Computed values

Q: What does DFT (r2SCAN) give for a Si dangling bond (backed by two C and one O) with added H near the interface of SiO2 on 3C-SiC(001) (0.8 Å into the 3C-SiC from interface 1) (remark: one site in one model; a lower structure may be missing; the same calculation in HSE06 missed its lab check)?
A: The binding energy (positive if bound) relative to interstitial H 3.5 Å into the 3C-SiC (Fermi level at the VBM of 3C-SiC) is 0.75 eV, the binding energy (positive if bound) relative to interstitial H 3.5 Å into the 3C-SiC (Fermi level at mid-gap of 3C-SiC) is 2.47 eV and the binding energy (positive if bound) relative to interstitial H 3.5 Å into the 3C-SiC (Fermi level at the CBM of 3C-SiC) is 3.08 eV.